r2SCAN+rVV10 predicts that C14H14OSe (space group P-1) has a mean Bader charge (C) of -0.02 e, a mean Bader charge (H) of 0.08 e, a mean Bader charge (O) of -1.20 e and a mean Bader charge (Se) of 0.24 e.

DFT-r2SCAN predicts that tetragonal BaY2MnS5 (space group I4/mcm) has a calculated least direct gap slope with log volume of 1.88 eV, a log moment slope with log volume of 0.10 and a hydrostatic bulk modulus of 67.3 GPa.

DFT-r2SCAN gives tetragonal Cs2RbCu2F7 (space group I4/mmm) a nearest neighbours (Cu–F) of 1.90 Å, a nearest neighbours (Rb–F) of 2.87 Å and a nearest neighbours (Cs–F) of 2.98 Å.

DFT-r2SCAN gives Rh2Sn (space group Pnma) an absorption of a small sphere in water (400 to 700 nm) of 17 μm²/μm³ and an absorption of a small sphere in water (700 to 1350 nm) of 3.6 μm²/μm³.

r2SCAN+rVV10 predicts that monoclinic CsReH2Br8 (space group C2/m) has a states at the Fermi level per eV per atom of its element (Re 5d) of 1.40, a states at the Fermi level per eV per atom of its element (H 1s) of 0.002 and a states at the Fermi level per eV per atom of its element (Br 4p) of 0.23.

Experimentally, AgHgSI (low-temperature orthorhombic) has a density of 6.68 g/cm³ (X-ray density). r2SCAN+rVV10 gives orthorhombic AgHgSI (space group P2_12_12_1) a shear modulus of 7.0 GPa, a Young's modulus of 19.5 GPa, a Poisson ratio of 0.38, a density of 6.73 g/cm³, a hydrostatic bulk modulus of 26.9 GPa and a universal anisotropy index of 1.2.

DFT-r2SCAN gives monoclinic MgTi5N6 (space group C2/m) a resistivity times mean free path along worst axis of 15.7 ×10⁻¹⁶ Ω m².

DFT-r2SCAN gives tetragonal Zr5MoZn4 (space group P4/mmm) a resistivity times mean free path along worst axis of 37.5 ×10⁻¹⁶ Ω m².

DFT-r2SCAN gives tetragonal Hf3NbRu2 (space group P4/mmm) a width of hyperbolic range of 0.00 eV and a mean interband ε2 from 800 to 2500 nm of 34.

r2SCAN+rVV10 predicts that monoclinic PaHI6 (space group C2/m) has a nearest neighbours (H–I) of 1.91 Å and a nearest neighbours (Pa–I) of 2.90 Å.

DFT-r2SCAN gives Er2CoAl3 (space group P63/mmc) a formation energy of -0.51 eV/atom.

DFT-r2SCAN gives monoclinic Cs2C2O4 (space group P2_1/c) a nearest neighbours (C–O) of 1.26 Å and a nearest neighbours (Cs–O) of 3.08 Å.